First-principles data

Q: What does r2SCAN+rVV10 give for cubic NaBr(100) on a hexagonal WSe2(0001) substrate?
A: The work of separation is 0.238 J/m², the shortest distance across is 3.70 Å and the interface dipole is 0.0300 eV.

Task: estimate the r2SCAN+rVV10 result for cubic GeTe(110) on a tetragonal HfSiO4(100) substrate.
Answer: work of separation 0.694 J/m², shortest distance across 2.06 Å and interface dipole 0.139 eV

Task: estimate the r2SCAN+rVV10 result for the CaF2(111)/Sb(0001) interface (remark: this method failed a lab check: a work of adhesion's change between two substrates).
Answer: work of separation 0.200 J/m², work of adhesion (at most twice the metal's surface energy) 0.205 J/m² and contact angle 109 degrees

Task: estimate the r2SCAN+rVV10 result for C2/m CuAl(001) on Pn-3m Ag2O(110) (remark: this method failed a lab check: work of separation).
Answer: work of separation 3.04 J/m²

Q: What does r2SCAN+rVV10 give for Fm-3m Na2S(110) on F-43m CdTe(110)?
A: The work of separation is 0.800 J/m², the shortest distance across is 2.60 Å and the interface dipole is -1.57 eV.

Task: estimate the r2SCAN+rVV10 result for cubic AlAs(110) on a tetragonal BiOCl(001) substrate.
Answer: work of separation 0.306 J/m², shortest distance across 2.51 Å and interface dipole 0.492 eV

Task: estimate the r2SCAN+rVV10 result for orthorhombic NiSi(001) on a tetragonal Ca4As2O(001) substrate (remark: this method failed a lab check: work of separation).
Answer: work of separation 1.34 J/m²

Q: What does r2SCAN+rVV10 give for P4/nmm BaZrN2(001) on Pm-3m BaSnO3(100)?
A: The work of separation is 3.44 J/m², the shortest distance across is 2.15 Å and the interface dipole is -2.67 eV.

Task: estimate the r2SCAN+rVV10 result for tetragonal V3S(110) on a monoclinic Pt5Se4(001) substrate.
Answer: work of separation 2.16 J/m², shortest distance across 2.50 Å and contact potential -1.80 eV

Task: estimate the r2SCAN+rVV10 result for cubic Ag(111) on a tetragonal AgAlSe2(103) substrate, fit 2 (remark: this method failed a lab check: work of separation).
Answer: work of separation 1.08 J/m²

Task: estimate the r2SCAN+rVV10 result for P6/mmm YCo5(0001) on Fm-3m Au(111).
Answer: work of separation 3.67 J/m², shortest distance across 2.65 Å and contact potential -0.955 eV

Q: What does r2SCAN+rVV10 give for cubic GeTe(100) on a cubic GaP(110) substrate?
A: The work of separation is 0.695 J/m², the shortest distance across is 2.42 Å and the interface dipole is -0.409 eV.

Task: estimate the r2SCAN+rVV10 result for cubic NaCl(100) on a cubic Cu3TaSe4(110) substrate, fit 3.
Answer: work of separation 0.382 J/m², shortest distance across 2.27 Å and interface dipole -1.29 eV

Task: estimate the r2SCAN+rVV10 result for cubic YMg(100) on a hexagonal WC(10-10) substrate.
Answer: work of separation 3.62 J/m², shortest distance across 2.24 Å and contact potential -2.47 eV

Q: What does r2SCAN+rVV10 give for cubic SiGe(110) on a cubic SrTiO3(110) substrate?
A: The work of separation is 1.80 J/m², the shortest distance across is 1.71 Å and the interface dipole is 1.21 eV.

Task: estimate the r2SCAN+rVV10 result for monoclinic BaBiO3(001) on an orthorhombic Zn2SnO4(011) [spinel (111)] substrate, fit 4.
Answer: work of separation 1.49 J/m², shortest distance across 1.91 Å and interface dipole -3.32 eV

Task: estimate the r2SCAN+rVV10 result for cubic LaPt2(111) on a trigonal NiTe2(0001) substrate.
Answer: work of separation 1.74 J/m², shortest distance across 2.60 Å and contact potential -1.59 eV

Q: What does r2SCAN+rVV10 give for trigonal Tm2O2S(0001) on a tetragonal CuGaS2(101) substrate?
A: The work of separation is 0.505 J/m², the shortest distance across is 1.98 Å and the interface dipole is -0.857 eV.

Task: estimate the r2SCAN+rVV10 result for cubic BeS(111)B on a rhombohedral CrI3(0001) substrate.
Answer: work of separation 0.319 J/m², shortest distance across 2.67 Å and interface dipole 0.994 eV

Q: What does r2SCAN+rVV10 give for cubic SrHg(100) on a tetragonal PaAs2(001) substrate?
A: The work of separation is 1.37 J/m², the shortest distance across is 2.90 Å and the contact potential is -0.650 eV.

Task: estimate the r2SCAN+rVV10 result for orthorhombic YGe3(010) on a cubic Co(100) substrate.
Answer: work of separation 3.60 J/m², shortest distance across 2.38 Å and contact potential 0.396 eV

Task: estimate the r2SCAN+rVV10 result for Im-3m Mo(110) on F-43m GaP(110) (remark: this method failed a lab check: work of separation).
Answer: work of separation 3.01 J/m²

Q: What does r2SCAN+rVV10 give for rhombohedral RbTbS2(10-11) on a hexagonal MoTe2(0001) substrate, fit 2?
A: The work of separation is 0.214 J/m², the shortest distance across is 3.45 Å and the interface dipole is -0.940 eV.

Q: What does r2SCAN+rVV10 give for hexagonal InGaO3(10-12) on a tetragonal CaO2(001) substrate?
A: The work of separation is 0.813 J/m², the shortest distance across is 2.07 Å and the interface dipole is 1.51 eV.

Q: What does r2SCAN+rVV10 give for rhombohedral KLuS2(10-14) on a cubic PbSe(111) substrate?
A: The work of separation is 0.369 J/m², the shortest distance across is 3.01 Å and the interface dipole is -0.160 eV.

Q: What does r2SCAN+rVV10 give for InSe(0001) (P6_3/mmc) on a tetragonal NdOCl(001) substrate?
A: The work of separation is 0.192 J/m², the shortest distance across is 3.50 Å and the interface dipole is -0.0362 eV.

Q: What does r2SCAN+rVV10 give for cubic Ag(100) on a cubic NdZn(100) substrate?
A: The work of separation is 2.21 J/m², the shortest distance across is 2.51 Å and the contact potential is 0.149 eV.

Task: estimate the r2SCAN+rVV10 result for cubic AgCl(100) on a tetragonal GeO2(100) substrate.
Answer: work of separation 0.342 J/m², shortest distance across 2.66 Å and interface dipole -0.227 eV

Task: estimate the r2SCAN+rVV10 result for Pm-3m VIr3(111) on P63/mmc MoS2(0001) (remark: this method failed a lab check: work of separation).
Answer: work of separation 1.63 J/m²

Task: estimate the r2SCAN+rVV10 result for cubic Ni(111) on a hexagonal Tl(10-10) substrate, fit 4.
Answer: work of separation 2.07 J/m², shortest distance across 2.59 Å and contact potential 1.31 eV

Task: estimate the r2SCAN+rVV10 result for cubic CoSi(111) on a trigonal Ti2O(0001) substrate, fit 2.
Answer: work of separation 5.04 J/m², shortest distance across 2.44 Å and contact potential 0.445 eV

Task: estimate the r2SCAN+rVV10 result for tetragonal FePt(001) on a cubic ZnSe(110) substrate (remark: this method failed a lab check: work of separation).
Answer: work of separation 1.95 J/m²